First-principles data

## Ni4Pt3Co2 [C2/m]
DFT-PBEsol results
near-Fermi-level density of states (DOS, window half-width ≈ 0.2 eV): 1.054 states/eV per atom
spin polarization P close to the Fermi level: -61.32 %
G_Hill: 107.4 GPa
Hill Young's modulus EH: 281.2 GPa
maximum local spin moment: 1.867 Bohr magnetons
Hill-averaged Poisson ratio: 0.309

## BaGa3Al, (100) film, about 11 Å thick, with In for the outermost Al
DFT-HSE06 results
remark: doubtful
near-Fermi-level density of states (DOS, window half-width ≈ 0.2 eV): 0.429 states/eV per atom

## Ir2Ti [Cmmm]
optB88-vdW results
near-Fermi-level density of states (DOS, window half-width ≈ 0.2 eV): 0.612 states/eV per atom

## Ru2MoTi3 [P4/mmm], (101) surface plane, 11.6 Å film
BEEF-vdW results
near-Fermi-level density of states (DOS, window half-width ≈ 0.2 eV): 0.690 states/eV per atom

## Al5Fe6Mn, (010)-cut slab, about 12 Å thick ({110} on the underlying cubic axes)
DFT-PBEsol results
near-Fermi-level density of states (DOS, window half-width ≈ 0.2 eV): 1.166 states/eV per atom
spin polarization P close to the Fermi level: -13.63 %
maximum local spin moment: 1.883 Bohr magnetons

## Pt3RuY4 [P4/mmm], (110) surface plane, 9.7 Å film
DFT-HSE06 results
remark: doubtful
near-Fermi-level density of states (DOS, window half-width ≈ 0.2 eV): 0.453 states/eV per atom

## Ag4Cu [P4/nmm], (110) surface, 8.1 Å film
r²SCAN+D3(BJ) results
remark: doubtful
near-Fermi-level density of states (DOS, window half-width ≈ 0.2 eV): 0.226 states/eV per atom

## ThCr2Si2-type Ru2BaAs2, (101) surface plane, 7.8 Å film
DFT-r2SCAN results
near-Fermi-level density of states (DOS, window half-width ≈ 0.2 eV): 0.808 states/eV per atom